Computed values

- amorphous InGaZnO4, O atom (bonded to 2 In, 1 Ga and 1 Zn; to 1 In, 1 Ga and 1 Zn without the defect; 3.60 Å from the defect) at an O vacancy holding one H (charge +1; as H on metal; the missing O was bonded to 1 In, 1 Ga and 2 Zn; nearest metals Ga at 2.0 Å, Zn at 2.2 Å, Zn at 2.4 Å, In at 3.0 Å and Ga at 3.1 Å): r²SCAN (remark: such values missed their lab check; a learned potential made the glass; the sign means little, as η is near 1) quadrupole coupling C_Q of ¹⁷O -2.59 MHz, field-gradient asymmetry η 0.92